First-principles data

With PET-OMat-S (machine-learned potential), we obtain for PdAuIn2 in P4/mmm an E_f of -0.3 eV/atom.